Computed values

hexagonal gallium mononitride, Ge-N pair (Ge_Ga–N_i), charge +1, C1 but nearly Cs symmetry, local vibrational mode: the 2nd highest of 4, an asymmetric Ge-N-Ga stretch
functional: r2SCAN meta-GGA
harmonic ¹⁴N → ¹⁵N isotope shift for the defect N atom: -21.0 cm^-1

wurtzite zinc monoxide in P63mc, N-Si pair (N_O–Si_Zn), charge +1, Cs symmetry, local vibrational mode: the 4th highest of 10
functional: r2SCAN meta-GGA
remark: its lab check passed, but had no case like this
harmonic vibrational frequency shift on substituting ³⁰Si for the defect's ²⁸Si: -2.5 cm^-1
harmonic ¹⁴N → ¹⁵N isotope shift for the defect N atom: -2.0 cm^-1

zincblende gallium monoarsenide in F-43m, B-Mg pair (B_Ga–Mg_Ga), charge -1, Cs symmetry, local vibrational mode: the 2nd highest of 6
functional: r2SCAN meta-GGA
isotopic shift Δν in the harmonic approximation (¹⁰B relative to ¹¹B at the B atom of the defect): 22.3 cm^-1

bixbyite In2O3 in Ia-3, Mo on In's site next to N on O's site, charge +2, C1 symmetry, local vibrational mode: the 4th highest of 4 found about its light atoms, mostly of atoms other than the defect's N, in a phonon gap
functional: r2SCAN meta-GGA
remark: its lab check passed, but had no case like this
harmonic ¹⁴N → ¹⁵N isotope shift for the defect N atom: -0.4 cm^-1